{"formula": "[CH3][N]1[SiH2]2[N]([CH3])[C]12[CH3] adsorbed on Ni/Si-terminated NiSi(010) (axes b < a < c)", "xc": "optB88-vdW//rev-vdW-DF2", "remark": "the same calculation in rev-vdW-DF2 missed its lab check; a bond is so stretched that an adsorbate may be little more than its pieces; some starts fell apart, so it may be short-lived", "reaction energy of formation from gaseous CH4, NH3, SiH4 and H2 [eV]": 2.13}
{"formula": "SiHBr adsorbate on the Si termination of HfSi(210) (axis convention b < c < a)", "xc": "rev-vdW-DF2", "remark": "this method missed its lab check", "formation energy taking SiH4(g), HBr(g) and H2(g) as reference states [eV]": -1.95}
{"formula": "interstitial O near the amorphous-SiO2-on-amorphous-InGaZnO4 interface (model 2)", "case": "5.2 Å into the amorphous InGaZnO4 from interface 2, bonded to 1 O at charge +2, bonded to 1 Si + 2 Zn at charge -2, Fermi level at the VBM of amorphous InGaZnO4, against O2 molecules", "xc": "HISS", "remark": "one site in one model; its depth differs with its charge; not checked against measurements", "formation energy for a defect charge of +2 [eV]": -1.35, "formation energy for a defect charge of +1 [eV]": -0.43, "formation energy for a defect charge of -1 [eV]": 3.38, "formation energy for a defect charge of -2 [eV]": 5.39}
{"formula": "SiH3 adsorbed on a Co/Si-terminated CoSi(100) slab already carrying 3.2 Me-amd per nm²", "case": "1.56 nm² cell, Me-amd: N,N'-dimethylacetamidinate", "xc": "optB88-vdW//rev-vdW-DF2", "remark": "the same calculation in rev-vdW-DF2 missed its lab check on clean surfaces; the layer has a lower arrangement that the search missed", "formation energy referenced to gas-phase SiH4 and H2 [eV]": -0.80}
{"formula": "cyclo[CCCHCH(O)CH] surface species on rhodium (100)", "xc": "optB88-vdW//rev-vdW-DF2", "remark": "the same calculation in rev-vdW-DF2 missed its lab check", "formation energy taking H2O(g), CH4(g) and H2(g) as reference states [eV]": 5.86}
{"formula": "adsorbed SiCl3 on the Ni-terminated δ-phase Ni2Si(100) slab (lattice parameters b < a < c) with a preadsorbed Si coverage of 13.4 nm⁻²", "case": "1.05 nm² cell", "xc": "RPBE//rev-vdW-DF2", "remark": "the same calculation in rev-vdW-DF2 missed its lab check on clean surfaces; the surface itself rearranges", "formation energy taking HCl(g), SiH4(g) and H2(g) as reference states [eV]": -2.50, "change in adsorption energy relative to the clean surface (positive = weaker binding) [eV]": 0.31}
{"formula": "atomic H adsorbed on Si-terminated NbSi2(10-12) precovered with 7.8 F per nm²", "case": "1.53 nm² cell", "xc": "rev-vdW-DF2", "remark": "this method missed its lab check on clean surfaces; the surface itself rearranges; the layer has a lower arrangement that the search missed", "formation energy referenced to gas-phase H2 [eV]": -0.24, "change in adsorption energy relative to the clean surface (positive = weaker binding) [eV]": 0.21}
{"formula": "SiH2CH3 on Si-terminated tetragonal WSi2(112) with 14.5 preadsorbed Si atoms/nm²", "case": "1.24 nm² cell", "xc": "optB88-vdW//rev-vdW-DF2", "remark": "the same calculation in rev-vdW-DF2 missed its lab check on clean surfaces; the search may have missed a lower arrangement of the layer", "formation energy taking CH4(g), SiH4(g) and H2(g) as reference states [eV]": -0.77}
{"formula": "CHOH(ads) on CO-precovered Mo(321) with a CO areal density of 9.0 × 10^14 cm⁻²", "case": "1.11 nm² cell", "xc": "rev-vdW-DF2", "remark": "this method missed its lab check on clean surfaces; the layer rearranges into a higher form than its reference, and a lower one may exist; the layer has a lower arrangement that the search missed; the search may have missed a lower arrangement of the layer", "formation energy taking CH4(g), H2O(g) and H2(g) as reference states [eV]": 1.29, "change in adsorption energy relative to the clean surface (positive = weaker binding) [eV]": 0.38}
{"formula": "interstitial H atom near the interface of a HfO2 layer on Si(001)", "case": "0.1 Å into the amorphous HfO2 from interface 2, the lower (001) face of Si against HfO2, bonded to 1 O at charge +1, bonded to 1 H at charge -1, Fermi level at the VBM of Si, against H2 molecules", "xc": "HSE06", "remark": "one site in one model; the defect moves or rebonds away from this site; its depth differs with its charge; not checked against measurements", "formation energy for a defect charge of -1 [eV]": 1.30}
{"formula": "Al vacancy near the Si3N4/polar-Al0.25Ga0.75N interfaces", "case": "5.8 Å into the Al0.25Ga0.75N from interface 1, the metal face, (0001), of Al0.25Ga0.75N against Si3N4, at a site bonded to 4 N, Fermi level at the VBM of Al0.25Ga0.75N, against fcc Al", "xc": "r²SCAN", "remark": "one site in one model; a broken-symmetry spin state; not checked against measurements", "formation energy for a defect charge of +1 [eV]": 9.91}
{"formula": "SiH3SiH2 adsorbed on Si-terminated IrSi(011) (axes b < a < c) with 7.6 Si per nm² adsorbed beforehand", "case": "1.57 nm² cell", "xc": "r2SCAN+rVV10//rev-vdW-DF2", "remark": "the same calculation in rev-vdW-DF2 missed its lab check on clean surfaces", "formation energy referenced to gas-phase SiH4 and H2 [eV]": -0.98}
{"formula": "adsorbed HCO on the iridium (211) surface already bearing 1.6 methylcyclopentadienyl groups per square nanometer", "case": "1.82 nm² cell", "xc": "r2SCAN+rVV10//rev-vdW-DF2", "remark": "the same calculation in rev-vdW-DF2 missed its lab check on clean surfaces", "formation energy taking CH4(g), H2O(g) and H2(g) as reference states [eV]": 0.71}
{"formula": "Al vacancy near the SiO2/polar-Al0.25Ga0.75N interfaces", "case": "0.6 Å into the Al0.25Ga0.75N from interface 1, the metal face, (0001), of Al0.25Ga0.75N against SiO2, at a site bonded to 3 N + 1 O, Fermi level at the VBM of Al0.25Ga0.75N, against fcc Al", "xc": "HSE06", "remark": "one site in one model; a broken-symmetry spin state; a hybrid's energy for a metal is a doubtful reference; not checked against measurements", "formation energy for a defect charge of 0 [eV]": 7.84}
{"formula": "interstitial Cl in amorphous In-Ga-Zn oxide (In:Ga:Zn = 2:3:1)", "case": "at a site where it rests at charge -1 as a chloride ion, with Cl bonded to In at 2.55 Å, In at 2.76 Å, Fermi level at the conduction band minimum, against ½Cl2", "xc": "HISS", "remark": "a learned potential made the glass; not checked against measurements; one site in one model; includes a lasting rearrangement of the glass", "energy of formation for charge state -1 [eV]": -1.08}
{"formula": "substitutional Cl at the O site in a-InGaZnO with In:Ga:Zn = 3:2:1", "case": "at an O site originally bonded to Ga at 1.88 Å, Ga at 1.89 Å, In at 2.25 Å, In at 2.29 Å, Fermi level at the conduction band minimum, against ½Cl2 and ½O2", "xc": "HSE06 (relaxed in HSE06)", "remark": "a learned potential made the glass; not checked against measurements; one site in one model; includes a lasting rearrangement of the glass", "energy of formation for charge state +1 [eV]": 2.20}